hybrid DFT (HSE06) gives rubidium telluride (Rb$_2$Te) in P6$_3$/mmc a theoretical band gap of 2.2 eV. In the lab, Rb2Te (phase not stated) shows a band gap of 3.3 eV. DFT (r2SCAN) gives La$_5$Sb$_3$As in P6$_3$/mcm a magnetic moment of 0.3 μB/atom.